| Crystal | System | Theory | Remark | Core-level Hf 4f7/2 binding energy (from the vacuum level of the adsorbate-free surface, calibrated to one measured line) [eV] |
|---|---|---|---|---|
| bare m-HfO2(-111) surface | surface Hf atom (bonded to 6 O, and to N of the adsorbate; 0.8 Å below the adsorbate-free surface's top heavy atom; one of 2 alike) beside intact adsorbed Zr(NMe2)4, coverage 0.76 per nm² | HSE06 ΔSCF on r²SCAN+rVV10 geometries | its lab check passed, but had no case like this; its calibration, in a metal, may not carry over; less sure for a transition metal in a compound | 21.32 |